DFT results

We ran MACE-MPA-0 (machine-learned potential) on a neutral S monovacancy (site 4 of 4) in CsSb2S4 (P-1) (28-atom supercell, elemental reference states) and found that its E_form is 1.30 eV. When a neutral Si monovacancy (next to 2 Mo, 5 Si, 2 V and 1 W) in Mo2WVSi8 (I-4m2) (24-atom supercell, elemental reference states) is calculated with PW91 (remark: doubtful: it includes the strain energy of another functional's geometry), the E_form is 2.68 eV. When a neutral C monovacancy (next to 6 Ta) in NbTaCN (P3m1) (32-atom supercell, elemental reference states) is calculated with PET-OMAD-S (machine-learned potential), the E_form is 1.42 eV. We ran PET-OMat-S (machine-learned potential) on a neutral Sb vacancy (site 2 of 2) in In3AsSb2 (Imm2) (under -0.75% of biaxial strain in the (100) plane ({110} on the underlying cubic axes), 30-atom cell, from the pure elements) and found that its E_form is 1.49 eV. We ran MACE-MPA-0 (machine-learned potential) on a neutral La-on-Ce antisite defect in LaCeSb2Te2 (P4mm) (24-atom supercell, elemental reference states) and found that its E_form is -0.39 eV. We ran PBE on a neutral B monovacancy (site 2 of 2) in NiFeB2 (Amm2) (24-atom supercell, elemental reference states) (remark: doubtful: it includes the strain energy of another functional's geometry) and found that its E_form is 0.74 eV. When a neutral Hf monovacancy (16-fold site) in Ni2Hf3Si3 (Cmcm) (48-atom supercell, elemental reference states) is calculated with SevenNet-l3i5 (machine-learned potential), the E_form is 3.22 eV. We ran LDA on a neutral P monovacancy (site 3 of 5) in ordered In0.8Al0.2P (Cm) (30-atom supercell, elemental reference states) (remark: doubtful: it includes the strain energy of another functional's geometry) and found that its E_form is 2.65 eV. We ran PBEsol on a neutral As-on-Al antisite defect in AlAs (Imm2) (Al-rich chemical potentials, 32 atoms per supercell, biaxial ε∥ = -1.6% in (110)) and found that its E_form is 3.13 eV. We ran vdW-DF-C09 on a neutral Te monovacancy (site 1 of 8) in ordered Hf0.5Ti0.5GeTe4 (Cm) (36-atom supercell, elemental reference states) (remark: doubtful: it includes the strain energy of another functional's geometry) and found that its E_form is 2.22 eV. When a neutral Al-on-In antisite defect in ordered Sc0.5In0.25Al0.25N (Pmm2) (32-atom supercell, elemental reference states) is calculated with PET-OMat-S (machine-learned potential), the E_form is -3.00 eV. When a neutral Bi-on-Sb antisite defect (next to 3 Sb and 3 Te) in Ge2BiSb3Te8 (P1) (28-atom supercell, elemental reference states) is calculated with SevenNet-l3i5 (machine-learned potential), the E_form is -0.14 eV. When a neutral W monovacancy in TiWS2Te2 (P-6m2) (24-atom supercell, elemental reference states) is calculated with PBE+D3(BJ), the E_form is 5.75 eV. When a neutral Cd monovacancy (site 2 of 2) in ordered Cd0.25Zn0.75O (Cm) (32-atom supercell, elemental reference states) is calculated with MACE-MPA-0 (machine-learned potential), the E_form is 3.73 eV. When a neutral Al-on-P antisite in Al2PAs (P-4m2) (32-atom cell, from the pure elements) is calculated with r²SCAN (remark: doubtful: it includes the strain energy of another functional's geometry), the E_form is 4.41 eV. When a neutral Ge monovacancy (next to 4 Ge) in ordered Si0.375Ge0.625 (P-43m) (Si-rich limit, 32-atom supercell) is calculated with MACE-MPA-0 (machine-learned potential), the E_form is 2.09 eV. When a neutral In-on-Ga antisite defect in a sheet of ordered In0.5Ga0.5Se (32-atom supercell, elemental reference states) is calculated with MACE-MPA-0 (machine-learned potential), the E_form is 0.16 eV. When a neutral Ni monovacancy in ThCr2Si2-type Ni2KSe2 (I4/mmm) (25-atom supercell, elemental reference states) is calculated with PBE, the E_form is 0.22 eV. When a neutral Ga vacancy (site 1 of 2) in InGa5Al2N8 (I-4m2) (32-atom cell, from the pure elements) is calculated with SevenNet-l3i5+D3(BJ) (machine-learned potential), the E_form is 7.60 eV. We ran PET-OMat-S (machine-learned potential) on a neutral Cu interstitial defect in Si6C5Ge (Cm) (24-atom supercell, elemental reference states) and found that its E_form is 3.74 eV. We ran r²SCAN on a neutral As monovacancy in rock salt ScAs (Fm-3m) (Sc-rich limit, 32-atom supercell) and found that its E_form is 0.23 eV. When a neutral Te monovacancy in FeRbTe2 (C2/c) (32-atom supercell, elemental reference states) is calculated with MACE-MPA-0 (machine-learned potential), the E_form is 1.26 eV. When a neutral H interstitial defect in MoVN2 (P-3m1) (36-atom supercell, elemental reference states) is calculated with PBEsol, the E_form is 1.89 eV. We ran LDA on a neutral Sn-on-Au antisite defect (next to 9 Au and 3 Sn) in zeta′-SnAu5 (Au-rich limit, 24-atom supercell) (remark: doubtful: it includes the strain energy of another functional's geometry) and found that its E_form is 0.40 eV.